EuZn2P2 (P-3m1) | RPBE | energy of formation: -0.72 eV per atom